Computed values

- a-InGaZnO4 (cooling rate 270 K/ps), O atom (bonded to 1 In and 2 Zn at 1.91 to 2.03 Å), defect-free, quenched sample 3: LAK on r2SCAN geometries (remark: such values missed their lab check; a learned potential made the glass) ¹⁷O QCC (C_Q) 4.11 MHz